Calculated properties

## Cl interstitial in amorphous In-Ga-Zn-O (In:Ga:Zn = 1:3:6), charge -1, as a chloride ion, with Cl bonded to Zn at 2.37 Å, Zn at 2.38 Å
r²SCAN results
remark: a learned potential made the glass
highest harmonic wavenumber of the defect's atoms, with the host held: 232 cm-1
Bader charge of that Cl: -0.66 e

## one added water molecule (whole or as two hydroxyls) in amorphous Ga-Zn oxide (Ga:Zn = 5:1), charge 0, as two hydroxyls, with O bonded to Ga at 1.91 Å, Zn at 2.08 Å, and O bonded to Ga at 1.95 Å, Zn at 2.08 Å, Ga at 2.09 Å
r²SCAN results
remark: a learned potential made the glass
highest harmonic wavenumber of the defect's atoms, with the host held: 3761 cm-1
mean Bader charge of that O: -1.27 e